CoNi4Al5 [C2/m]
functional: PBEsol
lowest zone-center optical phonon frequency (negative if imaginary): 133.9 cm⁻¹

intermetallic Ta2Fe3Ga [P63/mmc, no. 194]
functional: PBEsol
lowest zone-center optical phonon frequency (negative if imaginary): 61.83 cm⁻¹

ordered Mg0.2Cd0.8S [I-4m2, no. 119]
functional: PBEsol
lowest zone-center optical phonon frequency (negative if imaginary): 42.20 cm⁻¹

Sc3IrO [R-3c]
functional: SevenNet-0 (machine-learned potential)
lowest zone-center optical phonon frequency (negative if imaginary): 14.09 cm⁻¹

CaMg2S3 (calcium magnesium sulfide) [P-3m1, no. 164]
functional: PET-MAD-S 1.6 (machine-learned potential)
lowest zone-center optical phonon frequency (negative if imaginary): 132.5 cm⁻¹

intermetallic Pt3Ni7 [Pmm2, no. 25]
functional: PET-OMat-S (machine-learned potential)
lowest zone-center optical phonon frequency (negative if imaginary): 51.43 cm⁻¹

intermetallic Ti2MoAl [P4/mmm, no. 123]
functional: MACE-MPA-0 (machine-learned potential)
lowest zone-center optical phonon frequency (negative if imaginary): 146.0 cm⁻¹

intermetallic FeRhCoGa [F-43m, no. 216]
functional: SevenNet-0 (machine-learned potential)
lowest zone-center optical phonon frequency (negative if imaginary): 132.6 cm⁻¹

intermetallic Fe5PtPd3Ni [P4mm, no. 99]
functional: PBEsol
lowest zone-center optical phonon frequency (negative if imaginary): 53.97 cm⁻¹

Sc3HfCu2 [P4/mmm]
functional: PBEsol
lowest zone-center optical phonon frequency (negative if imaginary): 80.78 cm⁻¹

Ba4PbAt4 [C2/m, no. 12]
functional: PBEsol
lowest zone-center optical phonon frequency (negative if imaginary): 21.35 cm⁻¹

intermetallic MgScZr2 [P4mm, no. 99]
functional: PBEsol
lowest zone-center optical phonon frequency (negative if imaginary): 93.87 cm⁻¹

intermetallic ScRhCuAl [F-43m, no. 216]
functional: PBEsol
lowest zone-center optical phonon frequency (negative if imaginary): 121.3 cm⁻¹

Pt8Sb (platinum antimonide) [I4/mmm, no. 139]
functional: PBEsol
lowest zone-center optical phonon frequency (negative if imaginary): 72.57 cm⁻¹

Ta2NbWC4 (tantalum niobium tungsten carbide) [R3m, no. 160]
functional: PET-OMAD-S (machine-learned potential)
lowest zone-center optical phonon frequency (negative if imaginary): 80.49 cm⁻¹

MgHf2C (magnesium hafnium carbide) [R-3m, no. 166]
functional: SevenNet-0 (machine-learned potential)
lowest zone-center optical phonon frequency (negative if imaginary): 83.99 cm⁻¹